{"formula": "reaction Ir(EtCp)(chd)(g) + 39/2 O3(g) → Ir(s) + C6H6(g) + 7 CO2(g) + 39/2 O2(g) + 11/2 H2O(g)", "case": "chd: 1,3-cyclohexadiene", "xc": "ωB97M-V with measured sublimation enthalpies", "remark": "this method missed its lab check", "change in enthalpy on reaction, ΔH, at 298 K [eV]": -79.51}
{"formula": "reaction 1/2 [ScBr3]2(g) + 5/2 SiH3CH3(g) → ScSi(s) + 3/2 SiBr2(g) + 5/2 H2(g) + 5/2 CH4(g)", "xc": "ωB97M-V with measured sublimation enthalpies and rev-vdW-DF2's formation energy of the solid", "remark": "this method missed its lab check", "change in enthalpy on reaction, ΔH, at 298 K [eV]": 2.59}
{"formula": "reaction WO2Cl2(g) + 5 SiH3N(CH3)2(g) → WSi2(s) + 5 CH3NCH2(g) + SiCl2(g) + 2 SiO(g) + 10 H2(g)", "xc": "CCSD(T) with measured sublimation enthalpies and rev-vdW-DF2's formation energy of the solid", "change in enthalpy on reaction, ΔH, at 298 K [eV]": 8.22}
{"formula": "reaction Ni(acac)2(g) + 1/2 (CH3)3CNH2(g) → Ni(s) + 2 Hacac(g) + 3/4 C2H4(g) + 1/2 HCN(g)", "case": "Hacac: acetylacetone (enol), acac: acetylacetonate", "xc": "ωB97M-V with measured sublimation enthalpies", "remark": "this method missed its lab check", "change in enthalpy on reaction, ΔH, at 298 K [eV]": 1.20}
{"formula": "the reaction Ti(C6H6)2(g) + 2 SiH3Cl(g) → TiSi2(s) + 2 C6H6(g) + 2 H2(g) + 2 HCl(g)", "xc": "CCSD(T) with measured sublimation enthalpies and rev-vdW-DF2's formation energy of the solid", "change in enthalpy on reaction, ΔH, at 298 K [eV]": -0.56}
{"formula": "reaction Ru(acac)3(g) + 45/16 Al(CH3)3(g) → Ru(s) + 45/16 Al(acac)(CH3)2(g) + 3/8 CHCCHCO(g) + 9/4 CH4(g)", "case": "acac: acetylacetonate", "xc": "ωB97M-V with measured sublimation enthalpies", "remark": "this method missed its lab check", "change in enthalpy on reaction, ΔH, at 298 K [eV]": -6.88}
{"formula": "reaction 2 [RuF5]2(g) + 16 SiH3Cl(g) → Ru4Si3(s) + 5 SiF4(g) + 8 SiCl2(g) + 24 H2(g)", "xc": "ωB97M(2) with measured sublimation enthalpies and rev-vdW-DF2's formation energy of the solid", "remark": "the same calculation in ωB97M-V missed its lab check", "change in enthalpy on reaction, ΔH, at 298 K [eV]": -37.15}
{"formula": "WBr5(g) + 5/4 N2H4(g) → W(s) + 5/4 N2(g) + 5 HBr(g)", "xc": "ωB97M-V with measured sublimation enthalpies", "remark": "this method missed its lab check", "change in enthalpy on reaction, ΔH, at 298 K [eV]": -1.15}
{"formula": "reaction MoCp(CO)2(NO)(g) + 8/3 O3(g) → Mo(s) + 4 CO2(g) + 3 CO(g) + 5/2 H2(g) + 1/2 N2(g)", "xc": "ωB97M(2) with measured sublimation enthalpies", "remark": "the same calculation in ωB97M-V missed its lab check", "change in enthalpy on reaction, ΔH, at 298 K [eV]": -21.78}
{"formula": "reaction 1/2 [Cu(Me-amd)]2(g) + 7/6 [AlI3]2(g) + 7/2 H2(g) → CuAl2(s) + 1/3 AlH2(Me-amd)(g) + 2/3 CH3CHNCH3(g) + 2/3 HCN(g) + 7 HI(g)", "case": "Me-amd: N,N'-dimethylacetamidinate", "xc": "CCSD(T) with measured sublimation enthalpies and rev-vdW-DF2's formation energy of the solid", "change in enthalpy on reaction, ΔH, at 298 K [eV]": 7.99}
{"formula": "reaction Pt(CH3)2(cod)(g) + 45/4 O2(g) → Pt(s) + 10 CO2(g) + 13/2 H2(g) + 5/2 H2O(g)", "case": "cod: 1,5-cyclooctadiene", "xc": "ωB97M-V with measured sublimation enthalpies", "remark": "this method missed its lab check", "change in enthalpy on reaction, ΔH, at 298 K [eV]": -47.44}
{"formula": "the reaction Ni(iPr-dad)2(g) + AlH3(N(CH3)3)(g) → NiAl(s) + 2 iPr-dad(g) + N(CH3)3(g) + 3/2 H2(g)", "case": "iPr-dad: 1,4-diisopropyl-1,4-diazabutadiene", "xc": "ωB97M(2) with measured sublimation enthalpies and rev-vdW-DF2's formation energy of the solid", "remark": "the same calculation in ωB97M-V missed its lab check", "change in enthalpy on reaction, ΔH, at 298 K [eV]": -0.59}
{"formula": "net reaction RhF6(gas) + 3 Zn(C2H5)2(gas) → Rh(solid) + 3 ZnF2(gas) + 3 C2H4(gas) + 3 C2H6(gas)", "xc": "ωB97M-V with measured sublimation enthalpies", "remark": "this method missed its lab check", "change in enthalpy on reaction, ΔH, at 298 K [eV]": -11.67}
{"formula": "reaction 1/2 [RuCl2(CO)3]2(g) + 3 [Al(CH3)2Cl]2(g) → RuAl2(s) + 4 Al(CH3)Cl2(g) + 3 CO(g) + 8 CH3(g)", "xc": "ωB97M-V with measured sublimation enthalpies and rev-vdW-DF2's formation energy of the solid", "remark": "this method missed its lab check", "change in enthalpy on reaction, ΔH, at 298 K [eV]": 16.15}
{"formula": "the reaction MoCl5(g) + 13 SiHCl3(g) → MoSi2(s) + 11 SiCl4(g) + 13/2 H2(g)", "xc": "CCSD(T) with measured sublimation enthalpies and rev-vdW-DF2's formation energy of the solid", "change in enthalpy on reaction, ΔH, at 298 K [eV]": -6.40}
{"formula": "reaction CoH(PF3)4(g) + 2 SiH2Cl2(g) → CoSi2(s) + 4 PF3(g) + 1/2 H2(g) + 4 HCl(g)", "xc": "ωB97M(2) with measured sublimation enthalpies and rev-vdW-DF2's formation energy of the solid", "remark": "the same calculation in ωB97M-V missed its lab check", "change in enthalpy on reaction, ΔH, at 298 K [eV]": 5.42}
{"formula": "the reaction Cu(P(CH3)3)Cp(g) + 2 AlH3(N(CH3)3)(g) → CuAl(s) + AlCp(g) + 2 N(CH3)3(g) + P(CH3)3(g) + 3 H2(g)", "xc": "ωB97M-V with measured sublimation enthalpies and rev-vdW-DF2's formation energy of the solid", "remark": "this method missed its lab check", "change in enthalpy on reaction, ΔH, at 298 K [eV]": 0.22}
{"formula": "the reaction 3 Ni(tmeda)Cl2(g) + 1/2 [AlCl3]2(g) + 9/2 H2(g) → Ni3Al(s) + 3 tmeda(g) + 9 HCl(g)", "case": "tmeda: tetramethylethylenediamine", "xc": "ωB97M(2) with measured sublimation enthalpies and rev-vdW-DF2's formation energy of the solid", "remark": "the same calculation in ωB97M-V missed its lab check", "change in enthalpy on reaction, ΔH, at 298 K [eV]": 6.38}
{"formula": "reaction Ni(iPr-dad)2(g) + SiH3Cl(g) → NiSi(s) + 2 iPr-dad(g) + H2(g) + HCl(g)", "case": "iPr-dad: 1,4-diisopropyl-1,4-diazabutadiene", "xc": "ωB97M(2) with measured sublimation enthalpies and rev-vdW-DF2's formation energy of the solid", "remark": "the same calculation in ωB97M-V missed its lab check", "change in enthalpy on reaction, ΔH, at 298 K [eV]": 0.09}
{"formula": "the reaction Co(Me-amd)2(g) + 2 HCHO(g) → Co(s) + 2 C2H2(g) + 4 HCN(g) + 2 CO(g) + 7 H2(g)", "case": "Me-amd: N,N'-dimethylacetamidinate", "xc": "ωB97M(2) with measured sublimation enthalpies", "remark": "the same calculation in ωB97M-V missed its lab check", "change in enthalpy on reaction, ΔH, at 298 K [eV]": 9.11}
{"formula": "reaction 5 MoH2Cp2(g) + 3 SiCl4(g) + 28/3 H2(g) → Mo5Si3(s) + 50/3 CH3CCH(g) + 12 HCl(g)", "xc": "CCSD(T) with measured sublimation enthalpies and rev-vdW-DF2's formation energy of the solid", "change in enthalpy on reaction, ΔH, at 298 K [eV]": 23.46}
{"formula": "reaction 3 Cu(P(CH3)3)Cp(g) + 3/2 [Al(CH3)2Cl]2(g) → Cu3Al(s) + Al(CH3)2Cp(g) + AlCl3(g) + 2 CpH(g) + 3 P(CH3)3(g) + 2 C2H4(g) + H2(g)", "xc": "ωB97M-V with measured sublimation enthalpies and rev-vdW-DF2's formation energy of the solid", "remark": "this method missed its lab check", "change in enthalpy on reaction, ΔH, at 298 K [eV]": 2.88}
{"formula": "the reaction 1/2 [Cu(Me-amd)]2(g) + HCOOH(g) → Cu(s) + HMe-amd(g) + CO2(g) + 1/2 H2(g)", "case": "HMe-amd: N,N'-dimethylacetamidine, Me-amd: N,N'-dimethylacetamidinate", "xc": "ωB97M(2) with measured sublimation enthalpies", "remark": "the same calculation in ωB97M-V missed its lab check", "change in enthalpy on reaction, ΔH, at 298 K [eV]": -0.43}
{"formula": "reaction Ti(N(CH3)2)3Cp(g) + SiH4(g) → TiSi(s) + 3 CH3NCH2(g) + 5/2 C2H4(g) + H2(g)", "xc": "ωB97M-V with measured sublimation enthalpies and rev-vdW-DF2's formation energy of the solid", "remark": "this method missed its lab check", "change in enthalpy on reaction, ΔH, at 298 K [eV]": 3.04}